When tetragonal Cr₃Si₄(110) surface in No. 139 (NM calculation) is calculated with r²SCAN, the work function is 4.45 eV.
When rhombohedral Mg₂Ir₃Si(011̄5) surface in No. 166 is calculated with r²SCAN, the work function is 4.34 eV.
We ran r²SCAN on the (01-12) surface of Ca3Cu2Al7 in R-3m and found that its work function is 3.58 eV.
When monoclinic Sc₃S₄(101) surface in No. 12 is calculated with r²SCAN, the work function is 3.68 eV.
When orthorhombic Sc₂HfN(105) surface in No. 71 is calculated with r²SCAN+rVV10, the work function is 3.05 eV.
We ran r²SCAN on the (104) surface of Cu3Al in P4/nmm and found that its work function is 4.57 eV.
We ran r²SCAN+rVV10 on the (100) surface of δ-TaN in Fm-3m and found that its work function is 2.95 eV. In experiments on TaN (phase not stated), the work function is 4.3 eV (film, approximate, gate metal).
When trigonal Hf₆CN(112̄2) surface in No. 163 is calculated with r²SCAN, the work function is 4.01 eV.
When rhombohedral Y₂Mn₅Co₁₂(101̄1) surface in No. 166 is calculated with r²SCAN, the work function is 3.70 eV.
When orthorhombic Rh₅Ge₃(100) surface in No. 55 is calculated with r²SCAN, the work function is 4.51 eV.
When hexagonal Fe₃GaSn₂(101̄1) surface in No. 191 is calculated with r²SCAN, the work function is 4.50 eV.
When the (102) surface of KAg2Te2 in P21/m is calculated with r²SCAN+rVV10, the work function is 4.28 eV.
When monoclinic Zr₂V₃Si₄(100) surface in No. 14 is calculated with r²SCAN, the work function is 4.54 eV.
We ran r²SCAN on the (21-30) surface of Hf2Fe3Si in P63/mmc and found that its work function is 3.99 eV.
When the (111) surface of B2 MnNi in Pm-3m is calculated with r²SCAN, the work function is 4.01 eV.
We ran r²SCAN on orthorhombic AuSi(100) surface in No. 63 and found that its work function is 4.61 eV.
We ran r²SCAN on the (310) surface of MnAl12 in Im-3 and found that its work function is 4.17 eV.
We ran r²SCAN on the (121) surface of ZrMoMn in Imma and found that its work function is 3.79 eV.
When orthorhombic NbMo(112) surface in No. 65 is calculated with r²SCAN, the work function is 4.08 eV.
When tetragonal TaAu(001) surface in No. 123 is calculated with r²SCAN, the work function is 4.27 eV.
We ran r²SCAN+rVV10 on monoclinic BaPt₂SnBi(112̄) surface in No. 11 and found that its work function is 3.78 eV.
When tetragonal SrB₄(100) surface in No. 127 is calculated with r²SCAN+rVV10, the work function is 3.11 eV.
We ran r²SCAN on orthorhombic MoRh₂(311) surface in No. 63 and found that its work function is 4.77 eV.
When orthorhombic KPb₃Te₄(241) surface in No. 65 is calculated with r²SCAN+rVV10, the work function is 4.55 eV.
We ran r²SCAN on the (11-21) surface of Ti2N in P-31m and found that its work function is 3.92 eV.
When cubic AgTe₂(210) surface in No. 205 is calculated with r²SCAN+rVV10, the work function is 5.07 eV.
When monoclinic La₃Pd₄Al₇(112) surface in No. 12 is calculated with r²SCAN+rVV10, the work function is 3.71 eV.
We ran r²SCAN on marcasite-type ruthenium diphosphide(101) surface in No. 58 and found that its work function is 4.97 eV.
We ran r²SCAN on the (111) surface of HfTaPd6 in P4/mmm and found that its work function is 4.37 eV.
We ran r²SCAN on tetragonal tungsten digermanide(110) surface in No. 139 and found that its work function is 4.31 eV.
We ran r²SCAN on tetragonal Ta₄W₂Mo₃(107) surface in No. 139 and found that its work function is 4.49 eV.
We ran r²SCAN on cubic holmium monoantimonide(100) surface in No. 225 and found that its work function is 4.11 eV.